When a surface Ru atom (bonded to 6 Al and 4 Ru, and to C of the adsorbate; level with the adsorbate-free surface's top heavy atom; one of 2 alike) beside reacted CF (split into C (on Al and Ru) and F (on Al and Ru)) on clean RuAl(110) (surface concentration Γ = 1.00 nm⁻²) is calculated with RPBE ΔSCF on r²SCAN+rVV10 geometries (remark: its lab check passed, but had no case like this; its calibration, in a metal, may not carry over; other products may be lower), the Ru 3d5/2 BE (vs. E_F, one-point calibration to experiment) is 279.18 eV.